DFT results

- SiO2 on Si3N4, N atom (bonded to 3 Si at 1.67 to 1.75 Å; bonded to the added Si; 6.4 Å into the amorphous Si3N4 from the other interface) at interstitial Si (charge +2; 6.8 Å into the amorphous Si3N4 from the interface) in a stack: PBEsol ΔSCF on HSE06 geometries (remark: atoms' shifts narrowly missed their lab check; one small model of the interface; includes a wider rearrangement of the stack; a bond of the stack has broken) N 1s CLS, screening part (ref. mean line inside defect-free a-Si3N4) 0.12 eV